MgHf2Zn6 (space group P6/mmm) by r²SCAN => ħω_p 4.08 eV, rms band velocity at the Fermi level 5.73 ×10⁵ m/s, ρ·λ 18.4 ×10⁻¹⁶ Ω m², smallest principal plasma frequency 3.41 eV, highest plasma frequency ωp in any direction 5.15 eV, ρλ along the most favorable axis 11.1 ×10⁻¹⁶ Ω m²